Computed values

crystal	space group	method	remark	enthalpy of formation [eV atom⁻¹]
MgNiTh2N4	Pmm2	rev-vdW-DF2	doubtful: it includes the strain energy of another functional's geometry	-1.07